Simulation summary

When the surface reaction cyclo[CCCH2CH2CCCH2CH2](ads) → cyclo[CCCH2CH2CCCH2CH](ads) + H(ads) on Ir(100) is calculated with RPBE//rev-vdW-DF2, the activation energy (E_a) relative to the adsorbed reactant state is 0.88 eV.

When the reaction Rh(C2H4)2(acac)* → Rh(C2H4)2* + acac* on Rh(111) precovered with 11.4 Al per nm² (1.57 nm² cell, acac: acetylacetonate) is calculated with optB88-vdW//rev-vdW-DF2 (remark: the same calculation in rev-vdW-DF2 missed its lab check on clean surfaces' barriers; the surface itself rearranges; it may split as it lands; the layer has a lower arrangement that the search missed; the search may have missed a lower arrangement of the layer), the activation energy (E_a) relative to the adsorbed reactant state is 0.41 eV.

When the reaction TiCp2* → Ti(Cp)* + (Cp)* on Si/Ti-terminated C54-TiSi2(131) (axes a < b < c) is calculated with r2SCAN+rVV10//rev-vdW-DF2 (remark: the same calculation in rev-vdW-DF2 missed its lab check; an adsorbate's ring lies on the surface, and has nearly left its metal), the activation energy (E_a) relative to the adsorbed reactant state is 0.84 eV.

When Al–ligand bond cleavage on Al-terminated NiAl(100) (Al(CH3CH(CH2)CH3)Cl* → AlCl* + CH3CH(CH2)CH3*) is calculated with rev-vdW-DF2 (remark: this method missed its lab check; the saddle has no imaginary mode on a rigid slab; the barrier may be too low, as DFT didn't follow the whole path), the activation energy (E_a) relative to the adsorbed reactant state is 0.30 eV.

When the reaction N(CH3)3* → CH3N(CH2)CH3* + H* on Al/Cu-terminated θ-CuAl2(101) is calculated with RPBE//rev-vdW-DF2, the activation energy (E_a) relative to the adsorbed reactant state is 1.73 eV and the E_TS relative to the gas-phase reactant is 1.50 eV.

We ran RPBE//rev-vdW-DF2 on the formation of SiH2I* and I* from SiH2I2* on the Co/Si-terminated CoSi(100) slab with CH2CHCH2 preadsorbed at a surface density of 3.4 nm⁻² (lateral cell area: 1.17 nm²) (remark: the layer rearranges into a higher form than its reference, and a lower one may exist; it may split as it lands; the barrier may be too high, as the path starts above the reactants' lowest state; the reactant is unbound in this method, so this means little) and found that its activation energy (E_a) relative to the adsorbed reactant state is 0.67 eV.

When Mo((CH3)3CN)2(NH3)* → Mo((CH3)3CN)2* + NH3* on Mo/N-terminated β-Mo2N(001) is calculated with rev-vdW-DF2 (remark: this method missed its lab check; the program warned about an electronic state), the activation energy (E_a) relative to the adsorbed reactant state is 0.28 eV.

We ran rev-vdW-DF2 on CH2OH(ads) → HCHO(ads) + H(ads) on Al-terminated Ni2Al3(10-11) (remark: this method missed its lab check) and found that its activation energy (E_a) relative to the adsorbed reactant state is 0.57 eV.

When the surface reaction CH3OH(ads) → CH3(ads) + OH(ads) on CO-covered Ru(10-15) (8.9 CO per nm²) (lateral cell area: 1.35 nm²) is calculated with optB88-vdW//rev-vdW-DF2 (remark: the same calculation in rev-vdW-DF2 missed its lab check on clean surfaces' barriers; the layer rearranges into a higher form than its reference, and a lower one may exist; the search may have missed a lower arrangement of the layer), the activation energy (E_a) relative to the adsorbed reactant state is 1.50 eV, the activation energy of the reverse reaction from the separately adsorbed products is 1.79 eV, the E_TS relative to the gas-phase reactant is 0.55 eV and the difference in gas-referenced transition-state energy between the covered and clean surfaces (covered − clean) is 0.38 eV.

We ran rev-vdW-DF2 on the reaction Al(CH3CH(CH2)CH3)2(Me-amd)* → Al(CH3CH(CH2)CH3)(Me-amd)* + CH3CH(CH2)CH3* on Al/Cu-terminated η2-CuAl(001) (axes b < c < a) (Me-amd: N,N'-dimethylacetamidinate) (remark: this method missed its lab check) and found that its activation energy (E_a) relative to the adsorbed reactant state is 0.42 eV and its E_TS relative to the gas-phase reactant is -1.60 eV.

We ran r2SCAN+rVV10//rev-vdW-DF2 on Hf(NH2)F(ads) → Hf(NH)F(ads) + H(ads) on HfN(100) with mixed Hf/N termination (remark: the same calculation in rev-vdW-DF2 missed its lab check; the barrier may be too low, as DFT didn't follow the whole path) and found that its activation energy (E_a) relative to the adsorbed reactant state is 0.87 eV.

We ran rev-vdW-DF2 on the reaction Al(EtCp)(CH3)2* → Al(CH3)2* + (EtCp)* on Al/Ir-terminated IrAl(110) (remark: this method missed its lab check; an adsorbate's ring lies on the surface, and has nearly left its metal) and found that its activation energy (E_a) relative to the adsorbed reactant state is 0.63 eV.

We ran r2SCAN+rVV10//rev-vdW-DF2 on the conversion of Al(CH3CH(CH2)CH3)F2(ad) to Al(CH3CH(CH2)CH3)F(ad) + F(ad) on the mixed Al/Ru termination of RuAl(110) (remark: the same calculation in rev-vdW-DF2 missed its lab check; the slab's lower magnetic state isn't used; the top lies below the separated reactants or products) and found that its activation energy (E_a) relative to the adsorbed reactant state is 0.37 eV and its E_TS relative to the gas-phase reactant is -1.84 eV.

When the reaction SiCH3* → CH3* + Si* on Sc/Si-terminated ScSi(010) (axes c < a < b) is calculated with rev-vdW-DF2 (remark: this method missed its lab check), the activation energy (E_a) relative to the adsorbed reactant state is 0.58 eV.

When the reaction CH3CH2I* → CH2CH2I* + H* on Mo(110) precovered with 1.7 C6H6 per nm² (1.75 nm² cell) is calculated with optB88-vdW//rev-vdW-DF2 (remark: the same calculation in rev-vdW-DF2 missed its lab check on clean surfaces' barriers; the saddle is mainly another motion than the bond's breaking; a reactant or product has no intact minimum; further bonds break past the saddle), the activation energy (E_a) relative to the adsorbed reactant state is 0.01 eV.